Calculated properties

formula & case & theory & shortest bond of Ce (at its best place at the wall) [Å] & Bader charge of Ce (at its best place at the wall) [e] & shortest bond of Ce (in its preferred domain) [Å] & Bader charge of Ce (in its preferred domain) [e] \\
\hline
Ce in place of Hf at the 180° domain wall on (100) in polar orthorhombic (Pca21) Hf0.5Zr0.5O2 & with the tetragonal pattern reversed and the polar layers in register, cations ordered in planes that alternate along c, charge 0, defect at (0, 0, 0) of the non-polar parent's cell, one defect per 51 Å² of wall & r²SCAN+rVV10 & 2.12 & 2.40 & 2.12 & 2.41 \\